First-principles data

Calculations on a single W adatom on Cu(111) with Sn in a quarter of its top layer with transition-state theory on RPBE with r2SCAN+rVV10's prefactor (remark: not checked against measurements; the adatom is metastable, as it's lower once it enters or rearranges the surface; functionals disagree on its spin; the added element's arrangement is assumed) yield a hop frequency per pathway in the easiest direction at 25 °C of 41000 s⁻¹, a hop frequency per pathway in the easiest direction at 100 °C of 1.5e+06 s⁻¹, a hop frequency per pathway in the easiest direction at 250 °C of 8.8e+07 s⁻¹ and a hop frequency per pathway in the easiest direction at 400 °C of 8.5e+08 s⁻¹.